First-principles data

monoclinic Ba₃CaMg₅Bi₆(010) (Cm) by r²SCAN → E_surf 0.5 J m⁻²
rhombohedral Sb₃AsO₆(011̄2) (R3̄m) by r2SCAN+rVV10 → E_surf 0.3 J m⁻²
cubic Nb₆IrSi(111) (F4₁32) by r²SCAN → E_surf 2.5 J m⁻²
HoScPd (Pnma), (210) surface by r²SCAN → E_surf 1.2 J m⁻²